DFT results

Calculations on orthorhombic ordered W0.25Mo0.75S2 [Pmm2] (+2% isotropic strain within the (010) plane) with GFN1-xTB (tight binding) (remark: doubtful: it relaxed to a cell whose proportions differ from the given one's by over 8%) yield a hole eff. mass (directional harmonic avg.) of 0.872 m_0, a strain energy Es of 8.460 meV atom⁻¹ and an average of the two in-plane principal stresses (tension taken as positive) of 3.736 GPa.
With GFN1-xTB (tight binding), we obtain for trigonal Ge2Sn [P-3m1] (remark: without LO-TO splitting) an ω_max(Γ) of 274 1/cm.